Simulation summary

crystal  system  theory  remark  result
aqueous reaction between the OH⁻ anion and Si(OH)3-CH2CH2SiH3 (a cluster analogue of SiC or SiCO) that breaks the Si–C linkage  3 added explicit waters, c(etchant) = 1 mol/L, along the associative path  r2SCAN-D4/SMD//B3LYP-D4  this method missed its lab check; the change with temperature is unreliable  log10(k_Eyring/s⁻¹) per bond at 80 °C with 1 mol/L etchant -8.5
wurtzite-structure AlN with 33.3% of its cation sites occupied by Sc  (0001) layer under equibiaxial strain of +3%, one Al32Sc16N48 special quasi-random cell, domain-wall-free polarity inversion through the h-BN-like layered structure  PBEsol  not checked against measurements  activation barrier for ferroelectric switching 34.0 meV per formula unit; ΔE between final and initial polarization states, E_final − E_initial, with dopants kept on their original sites 1.2 meV per formula unit